crystal & symmetry & case & method & ΔE_sub [eV] \\
\hline
CaP2Pt7Sb2 & I4/mmm & In(Sb) defect, 1/4 substitution & PBEsol & 0.16 \\